When cadmium replacing manganese (Cd_Mn) in MnNi3 (space group P63/mmc) (1-in-6 replacement) is calculated with DFT (r2SCAN), the substitution energy is 1.5 eV.
We ran r²SCAN+D3(BJ)-ATM+SOC on magnesium replacing aluminum (Mg_Al) (3-fold site) in Al5BaInSr4 (space group P-6m2) (1-in-20 replacement) and found that its substitution energy is 0.6 eV.
We ran DFT (r2SCAN) on zinc replacing tin (Zn_Sn) (7-fold site) in Ru3Sn7 (space group Im-3m) (1-in-28 replacement) (remark: doubtful) and found that its substitution energy is 0.9 eV.
When sulfur replacing chlorine (S_Cl) (site 2 of 2) in NiCl2 (nickel dichloride) (space group P63mc) (1-in-16 replacement) is calculated with r²SCAN+rVV10, the substitution energy is 2.1 eV.
When niobium replacing tantalum (Nb_Ta) (site 3 of 3) in C2TaV (space group P3) (1-in-9 replacement) is calculated with PET-MAD-S 1.6 (machine-learned potential), the substitution energy is 0.1 eV.
When bismuth replacing tellurium (Bi_Te) (next to 3 Ga) in a sheet of Ga4In2S3Te3 (1-in-9 replacement) is calculated with DFT (PBEsol) (remark: doubtful), the substitution energy is 1.3 eV.
When Cl substituting for N in SiN2 (space group Pa-3) (1 in 16) is calculated with DFT (PBEsol), the substitution energy is 6.7 eV.
We ran DFT-LDA on lanthanum replacing yttrium (La_Y) (site 1 of 3) in In2N7Sc2Y3 (space group R3m) (1-in-9 replacement) (remark: doubtful: it includes the strain energy of another functional's geometry) and found that its substitution energy is 1.8 eV.
We ran DFT (PBEsol) on Cu substituting for Ag in Ag2ZnIn (space group I4/mmm) (1 in 16) and found that its substitution energy is 0.2 eV.
We ran DFT-LDA on palladium replacing indium (Pd_In) in rh-indium sesquioxide (1-in-12 replacement) (remark: doubtful: it includes the strain energy of another functional's geometry) and found that its substitution energy is 4.0 eV.
When mercury replacing zinc (Hg_Zn) (site 4 of 4) in Ir3Zn7 (space group P-1) (1-in-21 replacement) is calculated with SCAN+rVV10 (remark: doubtful: it includes the strain energy of another functional's geometry), the substitution energy is 1.1 eV.
We ran DFT (PBEsol) on ruthenium replacing aluminum (Ru_Al) in Fe3Al (triiron aluminide) (space group Fm-3m) (1-in-8 replacement) and found that its substitution energy is 1.4 eV.
When phosphorus replacing nitrogen (P_N) (site 1 of 6) in AlInN6Sc4 (space group P3m1) (1-in-24 replacement) is calculated with hybrid DFT (HSE06) (remark: doubtful: it includes the strain energy of another functional's geometry), the substitution energy is 3.9 eV.
We ran vdW-DF3-opt2 on tungsten replacing titanium (W_Ti) (site 1 of 2) in Mo3N6NbTi2 (space group R3) (1-in-8 replacement) (remark: doubtful: it includes the strain energy of another functional's geometry) and found that its substitution energy is 2.7 eV.
When K substituting for Y in fergusonite YNbO4 (space group C2/c) (1 in 4) is calculated with DFT (r2SCAN), the substitution energy is 10.5 eV.
We ran optB88-vdW on lithium replacing vanadium (Li_V) in D022 vanadium trialuminide (space group I4/mmm) (1-in-9 replacement) (remark: doubtful: it includes the strain energy of another functional's geometry) and found that its substitution energy is 1.1 eV.
We ran r²SCAN+D3(BJ) on cadmium replacing magnesium (Cd_Mg) in Cu2MgSc (space group Fm-3m) (1-in-8 replacement) and found that its substitution energy is 0.0 eV.
We ran DFT (r2SCAN) on antimony replacing selenium (Sb_Se) (next to 1 Hg and 3 Mg) in HgMgSe2 (space group Pmn21) (1-in-16 replacement) and found that its substitution energy is 3.0 eV.
When tellurium replacing chlorine (Te_Cl) (6-fold site) in Cl2CsLi (space group P4/nmm) (1-in-16 replacement) is calculated with DFT (PBEsol), the substitution energy is 3.9 eV.
When iron replacing iridium (Fe_Ir) in BiGaIr2Nb2 (space group Fdd2) (1-in-8 replacement) is calculated with hybrid DFT (HSE06) (remark: doubtful: it includes the strain energy of another functional's geometry), the substitution energy is 2.6 eV.
When lithium replacing palladium (Li_Pd) (site 2 of 4) in Hf2MgPd9 (space group P4/mmm) (1-in-18 replacement) is calculated with DFT (r2SCAN), the substitution energy is 0.5 eV.
When lutetium replacing yttrium (Lu_Y) in Rh9Si2Sn3Y3 (space group P-62m) (1-in-6 replacement) is calculated with DFT (r2SCAN), the substitution energy is 0.0 eV.
We ran hybrid DFT (HSE06) on Fe substituting for Pd in L12 Pd3Sn (space group Pm-3m) (1 in 24) (remark: doubtful: it includes the strain energy of another functional's geometry) and found that its substitution energy is 0.5 eV.
We ran hybrid DFT (HSE06) on Ca substituting for Y in YB4 (space group P4/mbm) (1 in 8) and found that its substitution energy is 1.3 eV.